Computed values

Cs2CaTe2 (Ibam, orthorhombic) by PBEsol → polycrystalline transverse sound velocity 1.067 km/s, Debye temperature from elastic wave velocities 98.25 K
IrAl5 (Pmmm, orthorhombic) by HSE06 → density of states within about 0.2 eV of the Fermi energy 0.304 states/eV per atom
C15 TiCr2, +3% biaxial strain in the (001) plane, other dimensions held by HSEsol → lowest zone-centre optic mode frequency (negative when imaginary) 222.2 cm^-1
La2CoNiSe6 (R-3, rhombohedral) by HSE06 → volume per atom 21.3 Å^3/atom
rock-salt PbSe, -3.6% uniaxial strain along [111] by PET-OMAD-S (machine-learned potential) (remark: without LO-TO splitting) → highest optical phonon frequency at Γ 63 cm^-1 [experiment: unstrained PbSe (Fm-3m): zone-centre TO phonon 44 cm⁻¹ (300 K)]
Ir5LiAl4 (P4/mmm, tetragonal) by PET-MAD-S 1.6 (machine-learned potential) → enthalpy of formation -0.86 eV per atom
RbHS (P2_1/m, monoclinic) by PBEsol → volume per atom 25.5 Å^3/atom
Li2MgSiSe3S (P1, triclinic) by B3LYP → volume per atom 23.6 Å^3/atom
SrSc2O4 (Ama2, orthorhombic), +1% biaxial strain in the (010) plane, other dimensions held by PBEsol → lowest zone-centre optic mode frequency (negative when imaginary) -40.83 cm^-1, mean high-frequency relative permittivity 3.485, directionally averaged long-wavelength refractive index 1.867
ordered Cd0.75Zn0.25Se0.625Te0.375 (P3m1, trigonal) by Stillinger-Weber (force field) → Voigt–Reuss–Hill shear modulus 24.86 GPa, aggregate Young's modulus Y (VRH) 64.15 GPa, C11 85.24 GPa, C12 34.74 GPa, C13 31.93 GPa, C33 90.91 GPa
ordered Zn0.5Cd0.5SnPAs (C2, monoclinic) by r2SCAN → shortest center-to-vertex distance in the Sn coordination polyhedron 2.536 Å, distance from tin to the furthest atom in its first coordination sphere 2.614 Å
B5N3PAs (Imm2), +1.5% shear strain between [001] and [100] by GW (G0W0 from HSE06) → calculated band-gap energy 1.61 eV
Ba2NbO4 (I4/mmm) by HSE06 → enthalpy of formation -2.81 eV per atom
MoRh2 (Cmcm, orthorhombic) by MACE-MPA-0 (machine-learned potential) (remark: without LO-TO splitting) → highest optical phonon frequency at Γ 201 cm^-1
Sc3Ni2Zn (P4/mmm, tetragonal), -2.4% biaxial strain in the (100) plane by BLYP → volume per atom 16.7 Å^3/atom
ZrWSi (P-62m, hexagonal) by PBEsol → enthalpy of formation -0.59 eV per atom
ordered In0.5Ga0.5As (Cm, monoclinic), +0.75% biaxial strain in the (001) plane by PBEsol (remark: without LO-TO splitting) → highest optical phonon frequency at Γ 246 cm^-1
MgMoO4 (I41/amd) by MS1 → effective mass of electrons 1.58 m₀
B2 CoHf (Pm-3m, cubic), on the lattice of CoIn by LDA → density of states within about 0.2 eV of the Fermi energy 0.972 states/eV per atom, ⟨v_F⟩ 4.490 10⁵ m/s, spin polarization P close to the Fermi level -4.29 %, maximum spin magnetic moment on a single atom 0.150 μB
Mg2ScAg (P4/mmm, tetragonal) by r2SCAN-L → volume per atom 20.5 Å^3/atom
MgZrF6 (Fm-3m, cubic) by LDA → calculated band-gap energy 6.84 eV
NiAs-type SnCu (P6_3/mmc, hexagonal), +3% shear strain between [0001] and [11-20] by r2SCAN (remark: without LO-TO splitting) → highest optical phonon frequency at Γ 230 cm^-1
AgCuNi2O4 (P-6m2) by HSE06 → calculated band-gap energy 0.00 eV
YRhIn2 (Cmcm, orthorhombic) by HSE06 → volume per atom 21.6 Å^3/atom